Simulation summary

Crystal  Space group  System  Method  Result  observed
Ge2 Si4 W3  C2/m  -  DFT-r2SCAN  average DOS within approximately ±0.2 eV of the Fermi level 0.082 states/eV per atom  -
Gd1 Sc1 Si2  Amm2  -  DFT-PBE  average DOS within approximately ±0.2 eV of the Fermi level 0.627 states/eV per atom; ⟨v$_{F}$⟩ 3.435 10⁵ m/s; spin polarization near E$_{F}$ -8.37 %; largest atomic spin magnetic moment 6.992 μB  -
TiIrO4  Cmmm  (010) surface, 6.5 Å film  DFT-PBE  average DOS within approximately ±0.2 eV of the Fermi level 0.648 states/eV per atom  -
Fe3Al  Fm-3m  -  DFT-PBE  average DOS within approximately ±0.2 eV of the Fermi level 0.902 states/eV per atom; ⟨v$_{F}$⟩ 2.546 10⁵ m/s; spin polarization near E$_{F}$ -48.11 %; largest atomic spin magnetic moment 2.393 μB  ordered moment = 2.18 μB (DO3, for Fe, 300 K, Fe_II site, spin moment, corrected to perfect atomic order)
N2 Ta1 W1  P$\bar{6}$m2  (11$\bar{2}$0)-oriented surface, d$_{slab}$ = 7.3 Å  DFT-PBE  average DOS within approximately ±0.2 eV of the Fermi level 0.451 states/eV per atom  -
TiW  Cmmm  (010) surface, 11.3 Å film  DFT-PBEsol  average DOS within approximately ±0.2 eV of the Fermi level 1.373 states/eV per atom  -
B4 Mo1 Nb1  P6/mmm  (11$\bar{2}$0)-oriented surface, d$_{slab}$ = 4.6 Å  DFT-PBE  average DOS within approximately ±0.2 eV of the Fermi level 0.217 states/eV per atom  -
Al1 Bi1 Ni1 Pd1  Pmn2$_{1}$  (100)-oriented surface, d$_{slab}$ = 4.2 Å  DFT-PBE  average DOS within approximately ±0.2 eV of the Fermi level 0.529 states/eV per atom  -